Calculated properties

Formula; Case; Method; Remark; Result
CH3CH(ads) on HfN(100) with Hf/N termination; -; RPBE//rev-vdW-DF2; the same calculation in rev-vdW-DF2 missed its lab check; formation energy (against CH4(g) and H2(g)) 2.40 eV
hydrogen interstitial (H_i) in the vicinity of the SiO2–4H-SiC(11-20) interface; located 2.2 Å inside the amorphous SiO2 layer from interface 1, coordinated by 1 O at charge +1 and by 1 O at charge -1, Fermi level set to the 4H-SiC VBM, chemical potential from the H2 molecule; HSE06; "one site in one model; includes a wider rearrangement of the stack; the defect moves or rebonds away from this site; its depth differs with its charge; not checked against measurements"; formation energy (charge +1) -4.15 eV